First-principles data

With HISS, we obtain for interstitial O in non-crystalline Ga2O3 (at a site where it relaxes in charge state 0 to a peroxide ion, with O–Ga bonds of 1.95 and 2.10 Å on one O and 1.93 and 2.01 Å on the other) (remark: a learned potential made the glass; not checked against measurements, and a related check on crystals missed; a single hole may be bound too weakly; one site in one model) an effective correlation energy U of -0.15 eV.

Calculations on an unsupported 5-cation-layer (111) slab cleaved from ferroelectric o-Hf0.5Zr0.5O2 (Pca21) (polar axis c, Hf and Zr in alternate planes, with 1 × (O replaced by N on the positive face and H⁺ added on the negative face) per 45 Å² cell) with r2SCAN on r2SCAN+rVV10 geometries (remark: not checked against measurements) yield a surface energy (mean of both faces, relative to the crystal and free NH3 and H2O at 0 K) of 1.57 J/m², an energy relative to the bulk monoclinic (P21/c) phase and free NH3 and H2O at 0 K of 499.5 meV per cation, an energy of the crystal that it was cut from relative to the bulk monoclinic (P21/c) phase of 54.6 meV per cation and an energy change from the bare film (per pair of charges put on the faces, taking up NH3 and giving off H2O, negative if favorable) of 0.888 eV.

With LAK on r2SCAN geometries, we obtain for an O atom (bonded to 2 In, 1 Ga and 1 Zn; 3.23 Å from the defect) at an O vacancy holding one H (charge -1; as H on metal; the missing O was bonded to 1 In, 1 Ga and 2 Zn; nearest metals Ga at 1.5 Å, In at 1.9 Å, Zn at 2.2 Å, In at 3.0 Å and In at 3.6 Å) in amorphous mixed oxide of indium, gallium and zinc in the atomic proportions 2:1:2 (remark: such values missed their lab check; a learned potential made the glass; metals trap two of the electrons, and in HSE06 such forms are almost never as stable as charge +1) a quadrupole coupling C_Q of ¹⁷O of 2.96 MHz.

Calculations on a pair made of substitutional C on the Si site and substitutional P on the Si site in α-quartz silica (net charge +1 e) with r2SCAN meta-GGA (remark: such values missed their lab check) yield an initial-state Si 2p binding-energy shift from the perfect crystal (one atom 4.7 Å from the defect's centre) of 0.87 eV and an initial-state O 1s binding-energy shift from the perfect crystal (one atom 4.8 Å from the defect's centre) of 0.76 eV.

With B3LYP-D4/C-PCM, we obtain for the transition state in the aqueous cleavage of the Ge-H bond of GeH(GeH3)2-H (a cluster model of germanium) by HF (2 further explicit waters, etchant at 1 mol/L, direct path with no adduct; at this point: Ge-F forms, Ge-H breaks and H transfer) a Ge-H distance (bond to the leaving group) of 1.785 Å, a magnitude of the imaginary frequency of 818 cm-1, a Ge-F distance (forming bond) of 2.041 Å and an angle between the forming bond and the bond to the leaving group of 177 degrees.

With PBEsol ΔSCF on r2SCAN+rVV10 geometries, we obtain for a C atom (in C13H17Hf; bonded to 3 H and Hf) of the adsorbed product of the step O-H* + Hf(MeCp)2Me(OMe) → O-Hf(MeCp)2Me* + MeOH on hydroxylated monoclinic HfO2(-111), with 2.3 terminal OH and 2.3 bridging OH per nm² (coverage 0.76 per nm²) (remark: not checked against measurements; the product may have lower forms) a core-level C 1s binding-energy shift (relative to C bonded to 3 H and Hf in gaseous Hf(MeCp)2Me(OMe)) of -0.18 eV.

Calculations on the reaction SiH3I* → SiH3* + I* on Si-terminated MnP-type RhSi(011) (axes b < a < c) with rev-vdW-DF2 (remark: this method missed its lab check; no saddle was found on the path) yield an energy of the proposed path's top relative to the gas-phase reactant of -0.53 eV.

With ωB97X-D3(BJ), we obtain for gaseous W(NH2) (name: amidotungsten) (remark: a ground state's spin is unsure) a harmonic wavenumber (mode 1 of 6 in ascending order) of 558 cm-1, a harmonic wavenumber (mode 2 of 6 in ascending order) of 613 cm-1, a harmonic wavenumber (mode 3 of 6 in ascending order) of 748 cm-1, a harmonic wavenumber (mode 4 of 6 in ascending order) of 1550 cm-1, a harmonic wavenumber (mode 5 of 6 in ascending order) of 3525 cm-1 and a harmonic wavenumber (mode 6 of 6 in ascending order) of 3623 cm-1.

With r2SCAN meta-GGA, we obtain for an O atom (bonded to 1 In, 1 Ga and 1 Zn; 1.89 Å from the defect) at interstitial H (charge +1; as a hydroxyl; nearest metals In at 2.5 Å, Ga at 2.7 Å, In at 2.7 Å, In at 2.8 Å and In at 3.1 Å) in amorphous In-Ga-Zn oxide (In:Ga:Zn = 2:1:1) (remark: such values missed their lab check; a learned potential made the glass) a quadrupole coupling C_Q of ¹⁷O of 3.75 MHz and a field-gradient asymmetry η of 0.03.

With ωB97M-V//ωB97X-D3(BJ), we obtain for the gas-phase dissociation InMe2(SiH3) → InMe2 + SiH3 (remark: not checked against measurements) a bond dissociation energy at 0 K of 2.71 eV.

With HSE06 on r2SCAN geometries, we obtain for a Zn atom (bonded to 5 O at 1.94 to 2.42 Å) in amorphous In-Ga-Zn oxide (In:Ga:Zn = 4:2:3) (defect-free, quenched sample 2) (remark: such values missed their lab check; a learned potential made the glass; the sign means little, as η is near 1) a quadrupole coupling C_Q of ⁶⁷Zn of -17.4 MHz.

Calculations on a Ga atom (with a share of the trapped electrons; neighbours O at 1.89, 1.90 and 1.93 Å; nearest metal Zn at 2.42 Å; 3.73 Å from the defect) at interstitial H (charge -1; as a hydroxyl; nearest metals Zn at 2.4 Å, Zn at 2.6 Å, In at 2.8 Å, Zn at 3.2 Å and In at 3.3 Å) in amorphous InGaZnO4 with a low mass density of 5.53 g cm⁻³ with r2SCAN meta-GGA (remark: such values missed their lab check; a learned potential made the glass; metals trap two of the electrons, and in HSE06 such forms are almost never as stable as charge +1) yield a quadrupole coupling C_Q of ⁷¹Ga of -22.4 MHz and a field-gradient asymmetry η of 0.20.

With HSE06 on r2SCAN+rVV10 geometries, we obtain for polar orthorhombic Hf0.5Zr0.5O2 (space group Pca2_1) with 3.12% of the cations replaced by Ta and 1.56% of the anions replaced by N (at zero stress, one Zr16Hf15TaO63N SQS realization, spatially uniform switching, roles of polar and spacer layers exchanged) (remark: another path to the same state is lower) a calculated band gap (at the transition state) of 5.35 eV.

With r2SCAN+rVV10, we obtain for Cl-covered Pt(110) at a coverage of 13.8 Cl atoms/nm², starting from the clean surface (periodic surface cell, 0.87 nm² in area) (remark: a rebuilt layer, which a real surface needn't reach; its electronic state is in doubt; r2SCAN+rVV10's magnetism here may be an artefact) a mean Bader charge before the modification (surface Pt bonded to 1 Cl of the added atoms) of -0.02 e, a mean Bader charge after the modification (surface Pt bonded to 1 Cl of the added atoms) of 0.17 e, a mean length of the intact back bonds to Pt before the modification (surface Pt bonded to 1 Cl of the added atoms) of 2.736 Å and a mean length of the intact back bonds to Pt after the modification (surface Pt bonded to 1 Cl of the added atoms) of 2.760 Å.

Calculations on antipolar orthorhombic (Pbca) ZrO2 with Ge on 6.25% of the cation sites (clamped to the polar phase's (001) plane at +2% biaxial strain, in its own lowest orientation, one quasi-random Zr30Ge2O64 cell) with r2SCAN+rVV10 (remark: not checked against measurements) yield a shortest edge of the pseudocubic cell of 4.927 Å, a middle edge of the pseudocubic cell of 5.143 Å and a longest edge of the pseudocubic cell of 5.402 Å.

With HSE06 hybrid DFT, we obtain for substitutional Si on the O site in baddeleyite (zirconia) (substitutional on Wyckoff letter e (multiplicity 4), CN(Zr) = 3, CN(O) = 1, overall mean neighbour distance 2.21 Å) (remark: an unsure finite-size correction; the host's gap may be too narrow) a transition level above valence band (+6/+4) of 2.99 eV and a transition level below conduction band (+6/+4) of 2.28 eV.

With r2SCAN + Boltzmann transport with electron-phonon scattering, we obtain for Heusler ScCu2In [Fm-3m] (remark: this method missed its lab check) a phonon-limited resistivity at 295 K of 14.1 μΩ cm and an electron mean free path at 295 K, as ρλ over the phonon-limited resistivity of 9.63 nm.

Calculations on the reaction hfac* → CHC(CF3)O* + CF3CO* on Ir(111) (hfac: hexafluoroacetylacetonate) with rev-vdW-DF2 yield a C-C distance in the transition state (breaking bond) of 2.14 Å, a magnitude of the transition state's imaginary frequency (rigid slab) of 321 cm-1, a net Bader charge on the adsorbate in the transition state of -0.89 e and a zero-point correction to the forward barrier of -0.03 eV.

With optB88-vdW//rev-vdW-DF2, we obtain for the (210) surface of PdAl [P213] (outer planes as cut: Al/Pd/AlPd/AlPd at depths of 0.0/0.1/0.3/1.8 Å) (remark: not checked against measurements) a surface energy of 2.17 J/m².

Calculations on a two-atom system of uncharged K and As in free space (lowest-energy electronic solution found, vs. two non-interacting atoms) with scalar-relativistic CCSD(T) (remark: not checked against measurements) yield an interaction energy (0.9 Å apart) of 169.8 eV, an interaction energy (1 Å apart) of 113.4 eV, an interaction energy (1.1 Å apart) of 75.34 eV, an interaction energy (1.2 Å apart) of 49.98 eV, an interaction energy (1.3 Å apart) of 33.34 eV and an interaction energy (1.4 Å apart) of 22.48 eV.

With r2SCAN meta-GGA, we obtain for decohesion at a (111) layer of bismuth atoms substituting for aluminum in aluminum [Fm-3m] (1 Bi per 4 primitive in-plane unit cells (planar density 3.63 × 10¹⁴ cm⁻²), electrically neutral cell, fracture plane between layers initially 2.30 Å apart) (remark: the guests' form in the crystal is probably only metastable) a traction (at a rigid opening of 0.25 Å) of 6.47 GPa, a traction (at a rigid opening of 0.45 Å) of 7.98 GPa, a traction (at a rigid opening of 0.65 Å) of 7.60 GPa, a traction (at a rigid opening of 0.9 Å) of 6.50 GPa, a traction (at a rigid opening of 1.4 Å) of 4.25 GPa and a traction (at a rigid opening of 2.2 Å) of 2.02 GPa.

With r2SCAN+rVV10, we obtain for La-doped tetragonal ZrO2 (P42/nmc, 12.5% cation substitution, 3.12% of O sites vacant for charge compensation) with dopants sequentially filling adjacent cation planes perpendicular to the b axis of the polar phase (Zr28La4O62 cell at its equilibrium lattice parameters) (remark: the tetragonal cell is distorted, and is tetragonal only on average) an effective coordination number of La of 7.7, a mean bond length of La of 2.451 Å, an effective coordination number of Zr of 6.6, a mean bond length of Zr of 2.149 Å, an effective coordination number of O of 3.3 and a mean bond length of O of 2.166 Å.

With HSE06 on r2SCAN geometries, we obtain for an O atom (bonded to 1 In and 2 Ga at 1.81 to 2.13 Å) (the lower in coupling of 2 such) in amorphous In-Ga oxide (In:Ga = 1:2) (defect-free, quenched sample 1) (remark: such values missed their lab check; a learned potential made the glass) a quadrupole coupling C_Q of ¹⁷O of 4.72 MHz.

With PBE0-D3(BJ)/SMD//B3LYP-D4 with no outer waters, we obtain for the aqueous conversion of [Zr(C3H2O4)(OH)2(H2O)3] (distorted pentagonal bipyramidal, singlet, ligand bound by 2 carboxyl O) to [Zr(C3H3O4)(OH)3(H2O)2] (octahedral, singlet, ligand bound by 1 carboxyl O, protonated at carboxyl O) (balanced by liquid water; ligand, in any protonation state: malonate) (remark: not checked against measurements) a standard Gibbs energy change at 25 °C of 4.3 kJ/mol.